PBEsol predicts that V2NbIr3 (No. 123) has a cell volume per atom of 14.1 Å³/atom.
r²SCAN+rVV10 gives CdHg2Te3 (No. 164) a cell volume per atom of 27.6 Å³/atom.
MACE-MPA-0 (machine-learned potential) gives AgCuIn2S4 (Fmm2) a cell volume per atom of 23.5 Å³/atom.
AM05 gives RuAl2 (No. 139) a cell volume per atom of 13.6 Å³/atom.